Computed values

Pb4SnS3Se2 [Imm2], -3% biaxial strain parallel to (100) / r²SCAN+SOC / strain-induced change in total energy 18.24 meV atom⁻¹ / mean in-plane stress σ_∥ (positive = tensile) -3.372 GPa